When PtAgNi2Al4 (Amm2) is calculated with DFT-r2SCAN, the mean density of states in a window of roughly ±0.2 eV centred on E$_F$ is 0.303 states/eV per atom. We ran DFT-PBEsol on intermetallic Ir$_8$Pt (No. 139) and found that its mean density of states in a window of roughly ±0.2 eV centred on E$_F$ is 0.977 states/eV per atom, its G$_H$ is 222.4 GPa, its E$_{VRH}$ is 556.9 GPa, its single-crystal elastic constant C11 is 688.5 GPa, its single-crystal elastic constant C12 is 181.0 GPa and its single-crystal elastic constant C13 is 252.6 GPa.